Crystal & Space group & Case & Method & Remark & Result \\
\hline
anatase (O$_{2}$Ti) & - & oxygen-site bromine & DD-RSH-CAM & further charges may be stable; this method failed its lab check on such levels & (0/+) defect level below the bottom of the conduction band 0.33 eV \\
Bi$_{4}$O$_{11}$V$_{2}$ & #2 & interstitial bismuth & r2SCAN with HSE06 band edges & further charges may be stable & (2+/3+) defect level below the bottom of the conduction band 0.87 eV \\